Q: What does r2SCAN+rVV10 give for CO on (2×1) Si0.5Ge0.5(100) with the dimer dangling bonds saturated by hydrogen, one H per dimer atom (adsorbed without dissociation, 0.82/nm²) (remark: one random arrangement of the alloy; at best metastable, as a reacted form is lower in r2SCAN+rVV10)?
A: The shortest adsorbate-surface C(ads)···Ge(surf) contact (non-bonded) is 3.55 Å and the largest Δd(C-O) on adsorption is 0.001 Å.